Computed values

| crystal | space group | system | theory | remark | result |
|---|---|---|---|---|---|
| CuPdO2 | Cmme | element: Cu | PBEsol+U+V | - | mean U by linear response 9.23 eV; mean V to the ligands by linear response 1.00 eV; d share of the valence-band top by PBEsol+U+V 21 % |
| CuI2 (copper(II) iodide) | P42/nmc | - | r²SCAN+rVV10 | - | net magnetic moment 0.0 μB/atom |
| P3N5 (triphosphorus pentanitride) | P21/c | - | r²SCAN | - | shear modulus 95 GPa; Young's modulus 218 GPa |
| FeRhPd6 | Fm-3m | (100) surface | r²SCAN | - | surface energy 1.9 J/m2 |
| LaF (lanthanum monofluoride) | I4/mmm | - | r²SCAN | - | volume 21 Å³/atom |
| ScRhB | P2/m | - | r²SCAN | the magnetic order is undecided | net magnetic moment 0.0 μB/atom |
| Fe2Al9 (1 1 0) surface | P21/c | - | r²SCAN | - | surface energy 1.3 J/m2 |
| MgGa2TiO6 | R-3 | - | r²SCAN | - | formation energy -2.6 eV/atom |